{"compound": "BN in the cubic F-43m structure with 3.12% of the N atoms replaced by Se (2.7×10²¹ cm⁻³)", "system": "neutral impurities periodically arranged on sites of -43m symmetry, cell dimensions from r2SCAN for the undoped crystal", "method": "r²SCAN", "remark": "not checked against measurements", "mean nearest-neighbor distance of Se [Å]": 1.848, "displacement of Se from the lattice site [Å]": 0.00, "mean nearest-neighbor distance of the replaced atom in the undoped host [Å]": 1.563}